We ran r2SCAN+rVV10 on a wurtzite-phase Al0.67Sc0.33N (0001) layer between two grounded Ti-terminated TiN (111) contacts (8 cation planes thick, ordered alloy with zigzag chains of the rarer cation, rock-salt TiN strained to fit the film, abrupt single-domain model, polarized from bottom to top, with one added H atom in the bottom electrode, one per 55 Å², neutral cell) (remark: not checked against measurements; the electrode is strained by up to 5.6%) and found that its d_NN(H–Ti) for the added H, after relaxation is 1.65 Å and its d_NN(H–N) for the added H, after relaxation is 1.92 Å.